First-principles data

Compound	Space group	Case	observed	Functional	Remark	Result
fcc Rh	-	-	shear modulus 147 GPa (fcc, 298 K, annealed), Young's modulus 379 GPa (fcc), C11 413 GPa (single crystal), C12 194 GPa (single crystal)	GGA-PBEsol	-	electronic DOS in a window of about ±0.2 eV centered on the Fermi energy 1.259 states/eV per atom; average vF 6.246 10⁵ m/s; GH 175.7 GPa; isotropic Young's modulus in the Voigt–Reuss–Hill (VRH) scheme 440.2 GPa; second-order elastic constant C11 472.1 GPa; second-order elastic constant C12 208.6 GPa
orthorhombic Ti3W4	Fmmm, #69	+1.6% [001] uniaxial strain	-	GGA-PBEsol	-	electronic DOS in a window of about ±0.2 eV centered on the Fermi energy 1.211 states/eV per atom
tetragonal Zr2Ni	I4/mcm, #140	+2.4% equibiaxial strain in (001)	-	SCAN	-	electronic DOS in a window of about ±0.2 eV centered on the Fermi energy 1.031 states/eV per atom; strain energy per atom 12.26 meV/atom; half-trace of the in-plane stress tensor (compression negative) 4.709 GPa
rhombohedral Sn3NiTe4	R3m, #160	-	-	rev-vdW-DF2	-	electronic DOS in a window of about ±0.2 eV centered on the Fermi energy 0.563 states/eV per atom
hexagonal SbBN2	P-6m2, #187	-	-	rSCAN	-	electronic DOS in a window of about ±0.2 eV centered on the Fermi energy 0.387 states/eV per atom
orthorhombic V4CN3	Cmmm, #65	-	-	LDA (VWN)	-	electronic DOS in a window of about ±0.2 eV centered on the Fermi energy 0.771 states/eV per atom
tetragonal BiInO2Se	I4mm, #107	-	-	vdW-DF-cx	-	electronic DOS in a window of about ±0.2 eV centered on the Fermi energy 0.153 states/eV per atom
cubic CoMo	Pm-3m, #221	-	-	GGA-PBE	-	electronic DOS in a window of about ±0.2 eV centered on the Fermi energy 1.422 states/eV per atom; spin polarization around the Fermi energy -18.42 %; max. atomic spin moment ms 1.548 μB
monoclinic SnCd3Se3Te	Pm, #6	at the lattice parameters of SnGe3Se3Te	-	r²SCAN	-	electronic DOS in a window of about ±0.2 eV centered on the Fermi energy 0.091 states/eV per atom
rhombohedral HfV2Nb2N5	R3m, #160	-	-	LAK	-	electronic DOS in a window of about ±0.2 eV centered on the Fermi energy 0.587 states/eV per atom
tetragonal FePt2Ni	P4/mmm, #123	-	-	DFT-LDA	not the ground state	electronic DOS in a window of about ±0.2 eV centered on the Fermi energy 1.052 states/eV per atom; average vF 3.037 10⁵ m/s; spin polarization around the Fermi energy -50.66 %; GH 109.6 GPa; isotropic Young's modulus in the Voigt–Reuss–Hill (VRH) scheme 288.7 GPa; second-order elastic constant C11 377.2 GPa
monoclinic Ti2P2As3I3	Cm, #8	+3% uniaxial deformation along [010], cell otherwise fixed	-	PBE+D3(BJ)	-	electronic DOS in a window of about ±0.2 eV centered on the Fermi energy 0.451 states/eV per atom; strain energy per atom 4.732 meV/atom; uniaxial stress σ (positive in tension) 2.027 GPa
Ti2CS2	I4/mmm	+1% biaxial strain in the (001) plane, other dimensions held	-	PBE+D3(BJ)	doubtful	electronic DOS in a window of about ±0.2 eV centered on the Fermi energy 0.268 states/eV per atom
PbCaVO4	I4mm	-	-	GGA-PBE	-	electronic DOS in a window of about ±0.2 eV centered on the Fermi energy 0.274 states/eV per atom; spin polarization around the Fermi energy 83.32 %; max. atomic spin moment ms 0.849 μB
monoclinic ZrNiGe2Si2	C2, #5	at the lattice parameters of TiNiGe2Si2	-	GGA-PBEsol	-	electronic DOS in a window of about ±0.2 eV centered on the Fermi energy 0.471 states/eV per atom
rock-salt VN	-	-	-	LDA (VWN)	-	electronic DOS in a window of about ±0.2 eV centered on the Fermi energy 0.857 states/eV per atom; average vF 4.410 10⁵ m/s
hexagonal ZrMoSe4	P-6m2, #187	at the lattice parameters of ZrMoS4	-	rev-vdW-DF2	-	electronic DOS in a window of about ±0.2 eV centered on the Fermi energy 0.250 states/eV per atom
rhombohedral TlGaSeTe	R3m, #160	-	-	PBE+D3(BJ)	-	electronic DOS in a window of about ±0.2 eV centered on the Fermi energy 0.114 states/eV per atom
PtMoTe4	-	two-dimensional crystal	-	GGA-PBEsol	-	electronic DOS in a window of about ±0.2 eV centered on the Fermi energy 0.794 states/eV per atom; max. atomic spin moment ms 0.000 μB
hexagonal NbSSe	P-6m2, #187	-	-	DFT-LDA	-	electronic DOS in a window of about ±0.2 eV centered on the Fermi energy 0.892 states/eV per atom
hexagonal Au3Cu3Sn2	P-6m2, #187	+1% equibiaxial strain in (0001)	-	DFT-LDA	-	electronic DOS in a window of about ±0.2 eV centered on the Fermi energy 0.269 states/eV per atom
Sr2RuSnO6	P4/mmm	at 8 GPa	-	GGA-PBE	not the ground state	electronic DOS in a window of about ±0.2 eV centered on the Fermi energy 0.316 states/eV per atom
BiO2	P42/mnm	at 4 GPa	-	GGA-PBEsol	-	electronic DOS in a window of about ±0.2 eV centered on the Fermi energy 0.366 states/eV per atom
TaSnS3Se	P3m1	-	-	PBE+rVV10L	-	electronic DOS in a window of about ±0.2 eV centered on the Fermi energy 0.449 states/eV per atom
1T-PtTe2	-	+2% [0001] uniaxial strain	-	LDA+SOC	-	electronic DOS in a window of about ±0.2 eV centered on the Fermi energy 0.468 states/eV per atom; average vF 5.239 10⁵ m/s
orthorhombic NiAgCuIn	Pmmm, #47	-	-	GGA-PBEsol	-	electronic DOS in a window of about ±0.2 eV centered on the Fermi energy 0.424 states/eV per atom; average vF 6.316 10⁵ m/s
monoclinic Pt3IrGe2Si2	Pm, #6	-	-	revTPSS	-	electronic DOS in a window of about ±0.2 eV centered on the Fermi energy 0.244 states/eV per atom
monoclinic Nb2VRe	P2/m, #10	+2% [010] uniaxial strain	-	LDA (VWN)	-	electronic DOS in a window of about ±0.2 eV centered on the Fermi energy 0.756 states/eV per atom; average vF 4.971 10⁵ m/s
rhombohedral AuFeSe2	R3m, #160	-	-	GGA-PBE	-	electronic DOS in a window of about ±0.2 eV centered on the Fermi energy 1.087 states/eV per atom; average vF 2.194 10⁵ m/s; spin polarization around the Fermi energy -43.25 %; max. atomic spin moment ms 3.179 μB
TiPtSe2Te2	-	two-dimensional crystal, uniaxial ε = +4% along the shortest lattice translation	-	GGA-PBEsol	-	electronic DOS in a window of about ±0.2 eV centered on the Fermi energy 0.253 states/eV per atom; strain energy per atom 7.860 meV/atom; in-plane uniaxial stress (+ tensile, − compressive) 1.884 N/m
Ta2NbWRu4	P4mm	-	-	GGA-PBEsol	-	electronic DOS in a window of about ±0.2 eV centered on the Fermi energy 0.941 states/eV per atom
orthorhombic Pt3Cd3AlAs	Pmm2, #25	-	-	DFT-LDA	-	electronic DOS in a window of about ±0.2 eV centered on the Fermi energy 0.277 states/eV per atom